DFT results

Crystal & Space group & System & Method & Remark & Result \\
\hline
Cu2Al2SeS3 & C2, no. 5 & vacant S site (VS), multiplicity 4, Wyckoff letter c, fractional position 0.25, 0.27, 0.74 & r2SCAN with HSE06 band edges & further charges may be stable & transition level above valence band (+2/0) 0.52 eV; transition level below conduction band (+2/0) 2.33 eV; transition level above valence band (0/-1) 2.08 eV; transition level below conduction band (0/-1) 0.77 eV \\
Sr6TiO8 & Fm-3m, no. 225 & O self-interstitial (O_i) & r2SCAN with HSE06 band edges & - & transition level above valence band (+1/0) 0.75 eV; transition level below conduction band (+1/0) 3.99 eV; transition level above valence band (0/-1) 2.55 eV; transition level below conduction band (0/-1) 2.20 eV; transition level above valence band (-1/-2) 2.73 eV; transition level below conduction band (-1/-2) 2.02 eV \\
anorpiment (arsenic trisulfide) & P-1, no. 2 & Ge at the As position (GeAs), atomic position 2i: 0.06, 0.14, 0.33 & r2SCAN+rVV10 with HSE06 band edges & - & transition level above valence band (0/-1) 0.98 eV; transition level below conduction band (0/-1) 1.66 eV \\
K6Si2O7 & P21/c, no. 14 & vacant O site (VO), on the 4e position, fractional coordinates 0.43, 0.66, 0.63 & DFT-HSE06 & further charges may be stable & transition level above valence band (+2/0) 3.04 eV; transition level below conduction band (+2/0) 2.21 eV \\
KBi2CuS4 & Cmc21, no. 36 & Mg at the Cu position (MgCu) & r2SCAN with HSE06 band edges & - & transition level above valence band (+1/0) 1.50 eV; transition level below conduction band (+1/0) 0.00 eV \\
Sc6TeO12 & R-3, no. 148 & Sc-on-Te antisite defect (ScTe) & DD-RSH-CAM & - & transition level above valence band (-2/-3) 2.45 eV; transition level below conduction band (-2/-3) 4.24 eV \\
zinc oxide & - & N–vacancy complex (NO–VO) & DFT-r2SCAN & - & transition level above valence band (+2/+1) -0.13 eV; transition level above valence band (+1/-1) 1.15 eV \\
monoclinic hafnium oxide & - & C–La complex (CO–LaHf) & DFT-HSE06 & - & transition level above valence band (-1/-2) 3.68 eV; transition level below conduction band (-1/-2) 2.00 eV; transition level above valence band (-2/-3) 3.86 eV; transition level below conduction band (-2/-3) 1.82 eV \\
MgCd4Te5 & R3m, no. 160 & Li at the Mg position (LiMg) & DFT-HSE06 & - & transition level above valence band (+1/0) 0.07 eV; transition level below conduction band (+1/0) 1.72 eV; transition level above valence band (0/-1) 0.09 eV; transition level below conduction band (0/-1) 1.69 eV \\
Ca2Ti3O8 & C2/m, no. 12 & Ca-on-Ti antisite defect (CaTi), 4h position, fractional coordinates 0, 0.27, 0.5 & DFT-HSE06 & further charges may be stable & transition level above valence band (-1/-2) 0.95 eV; transition level below conduction band (-1/-2) 3.47 eV \\
t-zirconia & - & Co interstitial defect (Co_i) & r2SCAN with HSE06 band edges & further charges may be stable & transition level above valence band (+1/0) 4.91 eV; transition level below conduction band (+1/0) 0.80 eV; transition level above valence band (0/-1) 5.17 eV; transition level below conduction band (0/-1) 0.54 eV \\
AgInSeS & Cc & Ag vacancy & r2SCAN+rVV10 with HSE06 band edges & - & transition level above valence band (0/-1) 0.05 eV; transition level below conduction band (0/-1) 1.17 eV \\
AgCd2AlO4 & I-42m & Si on Al's site & r2SCAN with HSE06 band edges & - & transition level above valence band (+1/0) 1.34 eV; transition level below conduction band (+1/0) 0.02 eV \\
aluminum nitride & - & Ge–Hf complex (GeAl–HfAl) & DFT-r2SCAN & - & transition level above valence band (+2/0) 3.32 eV; transition level above valence band (0/-1) 4.13 eV; transition level above valence band (-1/-2) 4.80 eV \\
Cu2InGaS4 & I-4 & N on S's site & r2SCAN with HSE06 band edges & - & transition level above valence band (0/-1) 0.78 eV; transition level below conduction band (0/-1) 0.89 eV \\
α-quartz germanium dioxide & P3121, no. 152 & P at the Ge position (PGe) & DFT-HSE06 & the host may rearrange around P_Ge(-1) & transition level above valence band (+1/-1) 5.34 eV; transition level below conduction band (+1/-1) 0.12 eV \\
sapphire (alumina) & - & C–vacancy complex (CAl–VO) & DFT-r2SCAN & C_Al–v_O(+3) may not be converged; C_Al–v_O can rearrange into a lower defect & transition level above valence band (+3/+1) 2.15 eV \\
Y4GeTe4 & C2/m & Mn on Y's site, site 4i at 0.41 0 0.09 & r2SCAN+rVV10 with HSE06 band edges & - & transition level above valence band (0/-1) 0.03 eV; transition level below conduction band (0/-1) 0.14 eV \\
BaGeSi3O9 & P-6c2, no. 188 & Sb at the Ge position (SbGe) & r2SCAN with HSE06 band edges & - & transition level above valence band (+1/-1) 4.48 eV; transition level below conduction band (+1/-1) 1.52 eV \\
cadmoselite (cadmium selenide) & - & In at the Cd position (InCd) & DFT-HSE06 & - & transition level above valence band (+1/0) 1.57 eV; transition level below conduction band (+1/0) 0.02 eV \\
orthorhombic dicalcium stannide & - & Y at the Ca position (YCa), multiplicity 4, Wyckoff letter c, fractional position 0.16, 0.25, 0.57 & r2SCAN with HSE06 band edges & further charges may be stable & transition level above valence band (+1/0) 0.39 eV; transition level below conduction band (+1/0) 0.01 eV \\
InGa2N3 & Cmc21, no. 36 & vacant In site (VIn) & DFT-HSE06 & further charges may be stable & transition level above valence band (-1/-2) 1.43 eV; transition level below conduction band (-1/-2) 0.73 eV; transition level above valence band (-2/-3) 1.95 eV; transition level below conduction band (-2/-3) 0.21 eV \\
Sr2MgH6 & P-3m1, no. 164 & Mg self-interstitial (Mg_i) & DFT-HSE06 & further charges may be stable & transition level above valence band (+2/+1) 3.62 eV; transition level below conduction band (+2/+1) 0.10 eV; transition level above valence band (+1/0) 3.70 eV; transition level below conduction band (+1/0) 0.03 eV \\
AGGS & I-4, no. 82 & vacant S site (VS) & DFT-HSE06 & - & transition level above valence band (+2/0) 0.81 eV; transition level below conduction band (+2/0) 2.26 eV; transition level above valence band (0/-1) 2.06 eV; transition level below conduction band (0/-1) 1.01 eV; transition level above valence band (-1/-2) 2.54 eV; transition level below conduction band (-1/-2) 0.53 eV \\